Calculated properties

r2SCAN predicts that an N vacancy near the interface of SiO2 on the polar faces of GaN (1.3 Å into the GaN from interface 1, the Ga face, (0001), of GaN against SiO2) (remark: one site in one model; a metastable level in HSE06; the defect moves or rebonds away from this site; includes a wider rearrangement of the stack; a lower state of another sort isn't counted; its rebonding leaves an atom further out short of a bond; the same calculation in HSE06 missed its lab check) has an energy of the +3/+2 transition level relative to the valence-band edge of GaN of 1.46 eV.